{"compound": "interfacial Sb in the Cu(111)/Ti-TiN(111) coincidence interface (Ti-terminated TiN)", "system": "one solute atom per 0.66 nm², with TiN strained -2.4% and -2.4% to fit a 4:3 surface-cell match at 30° rotation", "method": "RPBE", "remark": "the same calculation in r2SCAN missed its lab check; an idealized interface, with no sites tried inside the TiN; the conductor would break within itself first", "Δ(2γ_int) per solute atom in the Rice-Wang model, solute on the TiN fracture surface (negative = embrittling) [eV]": -1.84}
{"compound": "Ga at the coincidence interface of Mo(001) with TiN(001)", "system": "one solute atom per 0.79 nm², matched at 8:9 surface cells, rotated by 45°, TiN strained by -0.7% and -0.7%", "method": "PBEsol", "remark": "the same calculation in r2SCAN missed its lab check; an idealized interface, with no sites tried inside the TiN", "Δ(2γ_int) per solute atom in the Rice-Wang model, solute on the TiN fracture surface (negative = embrittling) [eV]": 2.59}
{"compound": "substitutional Ti on the Ir site at the Σ3 (112)[1-10] symmetric tilt grain boundary of CsCl-type IrAl", "system": "Γ = 1/0.88 atoms/nm²", "method": "r2SCAN", "remark": "not checked against measurements", "effect of solute on work of separation, per solute atom, Rice-Wang (positive = cohesion-enhancing, negative = embrittling), ground-state solute site on either fracture surface [eV]": -1.63, "areal change in separation energy caused by the solute, for the most favorable site on either fracture surface [J m⁻²]": -0.30, "fracture-surface segregation energy, lowest over the sites of both surfaces, relative to substitutional solute in bulk IrAl (negative = attractive) [eV]": -2.13}
{"compound": "Ni at the Σ3 (110) twist grain boundary in bcc Mo", "system": "one solute atom per 0.84 nm²", "method": "r2SCAN", "remark": "only its sign was checked against measurements", "effect of solute on work of separation, per solute atom, Rice-Wang (positive = cohesion-enhancing, negative = embrittling), ground-state solute site on either fracture surface [eV]": -0.38, "areal change in separation energy caused by the solute, for the most favorable site on either fracture surface [J m⁻²]": -0.07}